Computed values

Within PBEsol, Al substituting for Zn in AgZn2Ga (P4/mmm) (1 in 16) is found to have a substitution energy of 0.1 eV.
Within r2SCAN+D3(BJ), a neutral Cu vacancy in AuCu4 (C2/m) (30-atom cell) is found to have a density of states within about 0.4 eV of the Fermi level of 0.279 states/eV per atom.
Within HSE12, the (110) surface of Mg3Pb4Se7 (C2/m) (8.0 Å film) is found to have an electron affinity of 2.8 eV.
a 2H-YCuO2(11-20) slab (P63/mmc) (7.0 Å thick layer) was studied in r2SCAN, where its electron affinity equals 1.7 eV.
a Ge3Si2C(11-20) slab (P3m1) (3.7 Å thick layer) was studied in HSE06 (remark: doubtful: it includes the strain energy of another functional's geometry), where its surface energy equals 0.5 J/m2.
Within MS-B86bl, Sc4Ir2Au (R-3m) is found to have a density of states within about 0.4 eV of the Fermi level of 0.532 states/eV per atom.
A neutral Br monovacancy in CoTeBr (Cm) (36-site supercell) was studied in evGW0@r2SCAN (remark: doubtful), where its theoretical widest gap near the Fermi level equals 0.729 eV and its theoretical gap between filled and empty levels equals 0.729 eV.
A neutral In vacancy in K2NaInSb2 (Cmce) (24-atom cell) was studied in PBEsol (remark: doubtful: the moment doesn't fit the electron count, so bands are partly filled on this k-mesh), where its net spin moment of the cell equals 2.334 μB and its largest spin moment on one atom equals 0.273 μB.
Within r2SCAN, a neutral Au vacancy in BaAu3Si (R3) (35-atom cell) is found to have a density of states within about 0.4 eV of the Fermi level of 0.312 states/eV per atom.
SrAg4Ge2 (Cmmm) was studied in r2SCAN, where its formation energy equals -0.2 eV/atom.
CaAu4Al8 (I4/mmm) was studied in r2SCAN, where its density of states within about 0.4 eV of the Fermi level equals 0.274 states/eV per atom.
Within SG4, an Ag atom occupying a Sn lattice site in Ti2Sn (P63/mmc) (1 out of 12) (remark: doubtful: it includes the strain energy of another functional's geometry) is found to have a substitution energy of 1.7 eV.
A neutral Nb monovacancy (site 1 of 4) in Nb4MoCN4 (P3m1) (supercell size: 40 atoms, reference: pure elements) was studied in MS-PBEl (remark: doubtful: it includes the strain energy of another functional's geometry), where its formation energy equals 4.0 eV.
TiTaAl2C4 (C2/m) was studied in PET-OMat-S (machine-learned potential), where its lowest optical phonon at the zone centre (negative if imaginary) equals 115.6 cm⁻¹.
Hf6CuGa2 (P-62m) was studied in rev-vdW-DF2, where its density of states within about 0.4 eV of the Fermi level equals 0.934 states/eV per atom.
A Fe atom occupying a Si lattice site in chalcopyrite CdSiAs2 (I-42d) (doped with 25% iron) was studied in HSE06, where its theoretical widest gap near the Fermi level equals 0.428 eV, its theoretical gap between filled and empty levels equals 0.000 eV, its net spin moment of the cell equals 4 μB and its largest spin moment on one atom equals 3.646 μB. As measured, undoped CdSiAs2 (I-42d) has a band gap of 1.52 eV.